{"compound": "trigonal SrSi2 (strontium silicide)", "space_group": "P-3m1", "system": "substitutional As on the Si site, 1 in 18", "method": "DFT-PBE", "remark": "doubtful: it includes the strain energy of another functional's geometry", "energy of substitution [eV]": -0.01}
{"compound": "tetragonal Ge5SiN8", "space_group": "I-4", "system": "substitutional Ga on the Ge site (site 1 of 2), 1 in 10", "method": "DFT-PBEsol", "energy of substitution [eV]": 0.66}
{"compound": "SnSi5Ge5C", "space_group": "Pm", "system": "In substituting for Si (site 1 of 5), 1 in 10", "method": "DFT-PBEsol", "energy of substitution [eV]": -0.70}
{"compound": "monoclinic WGeSi", "space_group": "C2/m", "system": "substitutional Sb on the Ge site, 1 in 12", "method": "DFT-r2SCAN", "energy of substitution [eV]": 1.53}
{"compound": "monoclinic In3Ga3Se2Te4", "space_group": "Cm", "system": "substitutional Br on the Te site (site 2 of 4), 1 in 12", "method": "DFT (LDA)", "remark": "doubtful: it includes the strain energy of another functional's geometry", "energy of substitution [eV]": -0.23}
{"compound": "tetragonal CSiO4", "space_group": "I4_1md", "system": "substitutional As on the O site (1-fold site), 1 in 16", "method": "DFT-r2SCAN", "energy of substitution [eV]": 7.76}
{"compound": "hexagonal TaNb3N4 (tantalum niobium nitride)", "space_group": "P-6m2", "system": "substitutional C on the N site (next to 3 Nb and 3 Ta), 1 in 16", "method": "DFT-PBEsol", "energy of substitution [eV]": 1.27}
{"compound": "cubic Sn7Ge (tin germanide)", "space_group": "P-43m", "system": "substitutional Ga on the Ge site, 1 in 4", "method": "DFT-r2SCAN", "remark": "doubtful", "energy of substitution [eV]": -0.15}
{"compound": "SiO2", "space_group": "P6322", "system": "Bi substituting for Si, 1 in 12", "method": "MACE-MPA-0 (machine-learned potential)", "energy of substitution [eV]": 6.78}
{"compound": "In", "space_group": "Im-3m", "system": "Ag substituting for In, 1 in 32", "method": "DFT-PBE", "remark": "doubtful", "energy of substitution [eV]": -0.03}
{"compound": "trigonal CaZrO3 (calcium zirconium oxide)", "space_group": "P3m1", "system": "substitutional Sc on the Zr site, under +2% of biaxial strain in the (0001) plane (on the ordered crystal's own axes), 1 in 6", "method": "DFT (LDA)", "energy of substitution [eV]": 2.48}
{"compound": "α-Si3N4", "system": "substitutional O on the N site (site 3 of 4), 1 in 16", "method": "DFT-PBE", "energy of substitution [eV]": 0.80}